Calculated properties

- Na2TlInCl4 (P2/m): r²SCAN+rVV10 (remark: doubtful: it includes the strain energy of another functional's geometry) E_f -1.6 eV per atom
- Tl3TaTe4 (I-43m): WC E_f -0.2 eV per atom
- ZrGa2Si (P4/mmm): DFT-PBEsol E_f -0.4 eV per atom
- ZrMo3S6Te2 (P3m1): rev-vdW-DF2 (remark: doubtful: it includes the strain energy of another functional's geometry) E_f -0.9 eV per atom